{"formula": "amorphous form of Ga2O3", "case": "O atom (of a hydroxyl; neighbours Ga at 1.88 Å (which has 4 O), Ga at 1.94 Å (5 O); H at 0.976 Å; 0.98 Å from the defect) at interstitial H (charge +1; as a hydroxyl; nearest metals Ga at 2.5 Å, Ga at 2.5 Å, Ga at 2.8 Å, Ga at 2.9 Å and Ga at 3.2 Å), spectral broadening 1 eV, measured ZnO peak used as the energy calibration standard", "xc": "r2SCAN with a full core hole", "remark": "not checked against measurements; a learned potential made the glass; includes a lasting rearrangement of the glass", "peak cross-section of the O K-edge absorption (1st of 2 peaks) [Mb]": 1.38, "peak cross-section of the O K-edge absorption (2nd of 2 peaks) [Mb]": 1.29}
{"formula": "amorphous In-Ga-Zn oxide (In:Ga:Zn = 5:1:3)", "case": "O atom (neighbours Ga at 2.00 Å (which has 6 O), In at 2.14 Å (6 O), In at 2.19 Å (6 O), In at 2.25 Å (5 O)), defect-free, quenched sample 6, 1 eV broadening, energy scale calibrated to ZnO's measured peak", "xc": "r2SCAN with half a core hole", "remark": "not checked against measurements; a learned potential made the glass", "peak cross-section of the O K-edge absorption (1st of 5 peaks) [Mb]": 1.01, "peak cross-section of the O K-edge absorption (2nd of 5 peaks) [Mb]": 0.87, "peak cross-section of the O K-edge absorption (3rd of 5 peaks) [Mb]": 0.77, "peak cross-section of the O K-edge absorption (4th of 5 peaks) [Mb]": 1.07, "peak cross-section of the O K-edge absorption (5th of 5 peaks) [Mb]": 0.39}
{"formula": "low-density a-InGaZnO4 (ρ = 5.24 g/cm³)", "case": "O atom (of a hydroxyl; neighbours In at 2.13 Å (which has 5 O), In at 2.19 Å (6 O); H at 0.987 Å; 0.99 Å from the defect) at interstitial H (charge +1; as a hydroxyl; nearest metals In at 2.6 Å, In at 2.6 Å, In at 2.9 Å, Ga at 3.1 Å and In at 3.1 Å), spectral broadening 1 eV, measured ZnO peak used as the energy calibration standard", "xc": "LAK with a full core hole on r2SCAN geometries", "remark": "not checked against measurements; a learned potential made the glass", "peak cross-section of the O K-edge absorption (1st of 2 peaks) [Mb]": 0.93, "peak cross-section of the O K-edge absorption (2nd of 2 peaks) [Mb]": 1.39}
{"formula": "amorphous In-Ga-Zn-O (In:Ga:Zn = 1:3:2)", "case": "O atom (neighbours Ga at 1.82 Å (which has 4 O), Ga at 1.92 Å (4 O), Zn at 1.99 Å (4 O)), quenched structure 5, no defects, broadening of 1 eV, energy axis shifted so the ZnO peak matches experiment", "xc": "LAK with a full core hole on r2SCAN geometries", "remark": "not checked against measurements; a learned potential made the glass", "peak cross-section of the O K-edge absorption (1st of 3 peaks) [Mb]": 1.06, "peak cross-section of the O K-edge absorption (2nd of 3 peaks) [Mb]": 0.83, "peak cross-section of the O K-edge absorption (3rd of 3 peaks) [Mb]": 0.55}
{"formula": "amorphous In-Ga oxide (In:Ga = 1:2)", "case": "O atom (neighbours Ga at 1.86 Å (which has 4 O), Ga at 1.87 Å (3 O), In at 2.27 Å (6 O); 2.2 Å from the defect) at an O vacancy (charge 0; the missing O was bonded to 1 In and 2 Ga; nearest metals Ga at 1.2 Å, In at 2.2 Å, Ga at 2.6 Å, Ga at 2.8 Å and Ga at 3.5 Å), 1 eV broadening, energy scale calibrated to ZnO's measured peak", "xc": "r2SCAN with half a core hole", "remark": "not checked against measurements; a learned potential made the glass", "peak cross-section of the O K-edge absorption (1st of 4 peaks) [Mb]": 1.05, "peak cross-section of the O K-edge absorption (2nd of 4 peaks) [Mb]": 1.09, "peak cross-section of the O K-edge absorption (3rd of 4 peaks) [Mb]": 0.98, "peak cross-section of the O K-edge absorption (4th of 4 peaks) [Mb]": 0.83}
{"formula": "amorphous ternary oxide containing indium and zinc in a mole ratio of 1 to 2", "case": "O atom (neighbours Zn at 1.98 Å (which has 4 O), Zn at 1.99 Å (4 O), Zn at 2.00 Å (4 O), In at 2.08 Å (5 O); 2.38 Å from the defect) at an O vacancy (charge +2; the missing O was bonded to 2 In and 2 Zn; nearest metals In at 2.4 Å, Zn at 2.5 Å, Zn at 2.7 Å, In at 2.8 Å and Zn at 2.9 Å), spectral broadening 1 eV, measured ZnO peak used as the energy calibration standard", "xc": "LAK with a full core hole on r2SCAN geometries", "remark": "not checked against measurements; a learned potential made the glass; includes a lasting rearrangement of the glass", "peak cross-section of the O K-edge absorption (1st of 5 peaks) [Mb]": 0.80, "peak cross-section of the O K-edge absorption (2nd of 5 peaks) [Mb]": 0.78, "peak cross-section of the O K-edge absorption (3rd of 5 peaks) [Mb]": 0.74, "peak cross-section of the O K-edge absorption (4th of 5 peaks) [Mb]": 0.42, "peak cross-section of the O K-edge absorption (5th of 5 peaks) [Mb]": 0.51}
{"formula": "amorphous ternary oxide containing gallium and zinc in a mole ratio of 2 to 1", "case": "O atom (neighbours Ga at 1.88 Å (which has 4 O), Ga at 1.90 Å (4 O), Ga at 1.94 Å (4 O)), quenched structure 6, no defects, broadening of 1 eV, energy axis shifted so the ZnO peak matches experiment", "xc": "r2SCAN with half a core hole", "remark": "not checked against measurements; a learned potential made the glass", "peak cross-section of the O K-edge absorption (the only peak) [Mb]": 1.50}
{"formula": "amorphous In-Ga-Zn oxide (In:Ga:Zn = 1:3:6)", "case": "O atom (neighbours Ga at 1.90 Å (which has 4 O), Zn at 1.97 Å (4 O), Zn at 2.03 Å (3 O), In at 2.17 Å (5 O); 2.61 Å from the defect) at an O vacancy (charge 0; the missing O was bonded to 1 Ga and 3 Zn; nearest metals Ga at 1.6 Å, Zn at 1.7 Å, Zn at 1.8 Å, Zn at 2.7 Å and Zn at 3.0 Å), 1 eV broadening, energy scale calibrated to ZnO's measured peak", "xc": "r2SCAN with half a core hole", "remark": "not checked against measurements; a learned potential made the glass", "peak cross-section of the O K-edge absorption (1st of 3 peaks) [Mb]": 1.39, "peak cross-section of the O K-edge absorption (2nd of 3 peaks) [Mb]": 0.94, "peak cross-section of the O K-edge absorption (3rd of 3 peaks) [Mb]": 0.50}